{"formula": "Ca2MnBr6", "case": "Se_Br (next to 2 Ca and 1 Mn) in a sheet, 1 in every 18 substituted", "xc": "PBEsol", "remark": "doubtful", "ionization energy [eV]": 6.18}
{"formula": "Sn2HfF8", "sg": "C2/m", "case": "ultrathin sheet, 1L", "xc": "r2SCAN+rVV10", "ionization energy [eV]": 6.89}